Simulation summary

According to BEEF-vdW, InAl3AsBi3 (Amm2) has a volume of 32.9 Å³/atom.